Crystal	Case	Functional	Remark	Potential energy change ΔE_pot from the resting slab and far-off projectile [eV]
chlorinated monoclinic HfO2(-111), with 2.3 terminal Cl and 6.9 bridging Cl per nm²	one impact of a neutral 50 eV Ar atom, incident along the normal, on a line that passes 0.48 Å from Cl 1.1 Å above the top and 1.72 Å from Hf 0.6 Å below the top, slab at 0 K, at the moment of the greatest force on the projectile	r²SCAN	not checked against measurements; one trajectory, not a mean	22.08